First-principles data

Calculations on the reaction Si-N + HBr → Si-Br + H-N of one molecule with one Si-N bond in amorphous Si2N2O (at one 1.72 Å bond picked for a low transition state, with the attacked Si bonded to 1 O and 3 N, and the leaving N to 3 Si at angles of 87° and 122° to the bond, before the molecule comes) with r²SCAN+rVV10 (remark: a learned potential made the glass) yield a QTAIM charge of the attacked Si center of 3.13 e and a Bader charge q(N) of the leaving atom of -2.29 e. Calculations on the reaction Si-H + HF → Si-F + H2 of one molecule with one Si-H bond in hydrogenated amorphous silicon carbonitride (SiCN:H) with 39% H (modelled as Si36N22C28H54) (at one 1.5 Å bond picked for a low product, with the attacked Si bonded to 1 H, 2 N and 1 C, and the leaving H to 1 Si, at the transition state) with r²SCAN+rVV10 (remark: the glass is a bond-switching model) yield a QTAIM charge of the attacked Si center of 2.96 e, a Bader charge q(H) of the leaving atom of -0.46 e, a net Bader charge on the reacting molecule's F of -0.78 e and a net Bader charge on the transferring H of 0.40 e.